ZnRb2I3Cl in Immm / r2SCAN / formation energy -1.47 eV per atom
Al5P2SbAs2 in C2 / r2SCAN+D4 (remark: doubtful: it includes the strain energy of another functional's geometry) / formation energy -0.56 eV per atom
ScCs2FrF6 in I4/m / r2SCAN+SOC / formation energy -3.53 eV per atom
PtRu3Zr2Si3 in Amm2 / r2SCAN / formation energy -0.84 eV per atom